First-principles data

When the (001) surface of Ca<sub>3</sub>Cu<sub>4</sub>Al<sub>2</sub> (space group C2/m, monoclinic) (terminated by Ca over Cu) is calculated with r2SCAN, the γ<sub>surf</sub> is 0.8 J/m2.
We ran r2SCAN on the (001) surface of CuGa<sub>2</sub>S<sub>4</sub> (space group P-42m, tetragonal) (terminated by a half layer of Cu over 2 S) and found that its γ<sub>surf</sub> is 0.4 J/m2.
We ran r2SCAN on the (110) surface of HfTaCr<sub>4</sub> (space group F-43m, cubic) (terminated by a half layer of Cr over HfTaCr<sub>2</sub>) and found that its γ<sub>surf</sub> is 3.4 J/m2.
We ran r2SCAN on the (100) surface of CaMn<sub>2</sub>Bi<sub>2</sub> (space group P2<sub>1</sub>/m, monoclinic) (terminated by Ca over 2 Bi) and found that its γ<sub>surf</sub> is 0.7 J/m2.
When the (110) surface of pyrite-type GeN<sub>2</sub> (terminated by N over Ge<sub>2</sub>N<sub>2</sub>) is calculated with r2SCAN, the γ<sub>surf</sub> is 2.7 J/m2.
We ran r2SCAN on the (001) surface of Rh2TiAl (space group I4/mmm) (ending in half a plane of Rh over TiAl) and found that its γ<sub>surf</sub> is 2.6 J/m2.
We ran r2SCAN on the (0001) surface of WC-type RuB (terminated by a half layer of B over Ru) and found that its γ<sub>surf</sub> is 3.9 J/m2.
We ran r2SCAN+rVV10 on the (0001) surface of La<sub>3</sub>HfBi<sub>5</sub> (space group P6<sub>3</sub>/mcm, hexagonal) (terminated by a half layer of HfBi<sub>2</sub> over La<sub>3</sub>Bi<sub>3</sub>) and found that its γ<sub>surf</sub> is 1.0 J/m2.
We ran r2SCAN on the (010) surface of Y<sub>5</sub>Mg<sub>13</sub>Cu<sub>5</sub> (space group Cmcm, orthorhombic) (terminated by 2 Mg over 2 Mg and 2 Mg) and found that its γ<sub>surf</sub> is 0.9 J/m2.
When the (100) surface of NiTi<sub>2</sub>S<sub>4</sub> (space group C2/m, monoclinic) (terminated by a half layer of Ni over 2 S) is calculated with r2SCAN, the γ<sub>surf</sub> is 0.5 J/m2.
We ran r2SCAN on the (110) surface of Fe<sub>3</sub>Pt (space group Fm-3m, cubic) (terminated by Fe<sub>3</sub>Pt over Fe<sub>3</sub>Pt) and found that its γ<sub>surf</sub> is 2.1 J/m2.
We ran r2SCAN on the (11-20) surface of Li<sub>2</sub>(BH<sub>4</sub>)(NH<sub>2</sub>) (space group R-3, rhombohedral) (terminated by H over 2 H and Li) and found that its γ<sub>surf</sub> is 0.2 J/m2.
We ran r2SCAN on the (01-12) surface of Li<sub>2</sub>BaMg<sub>2</sub>Si<sub>2</sub> (space group R-3m, rhombohedral) (terminated by a half layer of Ba over Li) and found that its γ<sub>surf</sub> is 0.7 J/m2.
When the (110) surface of AgTiO(AsO<sub>4</sub>) (space group C2/c, monoclinic) (terminated by O over AgOAs) is calculated with r2SCAN, the γ<sub>surf</sub> is 0.7 J/m2.
When the (20-1) surface of La2Y3Pd2 (space group C2/m) (ending in La over Y) is calculated with r2SCAN, the γ<sub>surf</sub> is 1.0 J/m2.
When the (110) surface of YAlO<sub>3</sub> (space group Pnma, orthorhombic) (terminated by O over a half layer of O and Y) is calculated with r2SCAN, the γ<sub>surf</sub> is 2.0 J/m2.
When the (001) surface of Cs<sub>2</sub>RbCo(CN)<sub>6</sub> (space group P2<sub>1</sub>/c, monoclinic) (terminated by a half layer of Cs<sub>2</sub>N<sub>2</sub> over C) is calculated with r2SCAN, the γ<sub>surf</sub> is 0.2 J/m2.
We ran r2SCAN on the (10-12) surface of Na<sub>3</sub>La<sub>9</sub>O<sub>3</sub>(BO<sub>3</sub>)<sub>8</sub> (space group P-62m, hexagonal) (terminated by O (out of O<sub>2</sub>B) over a half layer of O, LaO, OB (out of O<sub>2</sub>B) and NaLaO<sub>4</sub>B<sub>2</sub>) and found that its γ<sub>surf</sub> is 0.9 J/m2.
When the (10-12) surface of MnSb<sub>2</sub>O<sub>6</sub> (space group P-31m, trigonal) (terminated by O over Sb) is calculated with r2SCAN+U, the γ<sub>surf</sub> is 1.1 J/m2.
We ran r2SCAN on the (101) surface of Zr4NbC5 (space group I4/mmm) (ending in half a plane of C over Zr, C, Zr, C and Nb) and found that its γ<sub>surf</sub> is 3.4 J/m2.
When the (010) surface of K<sub>2</sub>S<sub>3</sub> (space group Cmc2<sub>1</sub>, orthorhombic) (terminated by K over K and 2 S) is calculated with r2SCAN+rVV10, the γ<sub>surf</sub> is 0.4 J/m2.
When the (001) surface of MgPt<sub>5</sub>Ge (space group P4/mmm, tetragonal) (terminated by a half layer of Ge over 2 Pt) is calculated with r2SCAN, the γ<sub>surf</sub> is 1.5 J/m2.
We ran r2SCAN on the (11-20) surface of ZnMnS2 (space group P3m1) (ending in ZnMnS2 over ZnMnS2) and found that its γ<sub>surf</sub> is 0.5 J/m2.
We ran r2SCAN on the (01-12) surface of MgTiF<sub>6</sub> (space group R-3, rhombohedral) (terminated by F over 2 F) and found that its γ<sub>surf</sub> is 0.4 J/m2.
When the (11-20) surface of rhabdophane-type NdPO<sub>4</sub> (terminated by a half layer of O over a half layer of O, a half layer of Nd<sub>2</sub>P<sub>2</sub>, a half layer of O, 2 O, a half layer of O and NdP) is calculated with r2SCAN, the γ<sub>surf</sub> is 0.7 J/m2.
When the (0001) surface of Mg9Si5 (space group P63/m) (ending in Mg3Si over Si) is calculated with r2SCAN, the γ<sub>surf</sub> is 1.0 J/m2.
When the (01-11) surface of Rb<sub>3</sub>Er(PO<sub>4</sub>)<sub>2</sub> (space group P-3m1, trigonal) (terminated by a half layer of Rb over O) is calculated with r2SCAN, the γ<sub>surf</sub> is 0.6 J/m2.
When the (11-2) surface of Fe(SO<sub>4</sub>)<sub>2</sub> (space group C2/m, monoclinic) (terminated by O over O (out of SO), S (out of SO), O, O, O, O (out of SO), Fe, S (out of SO) and O) is calculated with r2SCAN+rVV10, the γ<sub>surf</sub> is 0.4 J/m2.
When the (010) surface of C<sub>7</sub>H<sub>9</sub>Cl<sub>4</sub>Hg<sub>2</sub>NO (space group P-1, triclinic) (terminated by Hg over Cl) is calculated with r2SCAN+rVV10, the γ<sub>surf</sub> is 0.3 J/m2.
We ran r2SCAN on the (11-20) surface of AgInS2 (space group R-3m) (ending in AgInS2 over AgInS2) and found that its γ<sub>surf</sub> is 0.4 J/m2.
When the (001) surface of Cu2ZnGeTe4 (space group I-42m) (ending in half a plane of Cu over 2 Te) is calculated with r2SCAN+rVV10, the γ<sub>surf</sub> is 0.5 J/m2.
When the (0001) surface of CoSn(BO<sub>3</sub>)<sub>2</sub> (space group R-3, rhombohedral) (terminated by a half layer of Co over BO<sub>3</sub>) is calculated with r2SCAN+U, the γ<sub>surf</sub> is 1.1 J/m2.